- amorphous Zr81Sc19 oxide: r2SCAN (remark: a learned potential made the glass) static dielectric constant ε_0 23.3
- amorphous Al80B20 oxynitride with 20% N: r2SCAN (remark: a learned potential made the glass) static dielectric constant ε_0 8.23
- amorphous Si38Ge30Te32: r2SCAN (remark: a learned potential made the glass) static dielectric constant ε_0 19.0
- amorphous ZnSnOx (Zn:Sn = 60:40): r2SCAN (remark: a learned potential made the glass) static dielectric constant ε_0 14.9
- amorphous Si0.38B0.25Al0.21Ge0.16O1.77: r2SCAN (remark: a learned potential made the glass) static dielectric constant ε_0 4.48
- amorphous hafnium silicon zirconium oxynitride (Hf0.77Si0.15Zr0.08O1.405N0.396): r2SCAN (remark: a learned potential made the glass) static dielectric constant ε_0 17.3
- amorphous aluminum hafnium oxynitride (Al0.5Hf0.5O0.968N0.521): r2SCAN (remark: a learned potential made the glass) static dielectric constant ε_0 17.8
- amorphous Al0.53La0.19Y0.18Hf0.1O1.55: r2SCAN (remark: a learned potential made the glass) static dielectric constant ε_0 14.9